Computed values

HSE06 gives MgCN2 [R-3m] an average volume per atom of 10.9 Å³ per atom.